Crystal & Symmetry & Case & Theory & Remark & Hole mass (harmonic mean over directions) [m_e] \\
\hline
rhombohedral Ti2AlCuO6 & R3, #146 & biaxially strained by -2.25% in the (0001) plane, cell otherwise fixed & r2SCAN meta-GGA & doubtful: two programs disagree under PBEsol & 4.077 \\
HfO2 & C2/m & - & DFT (PBE) & doubtful & 4.846 \\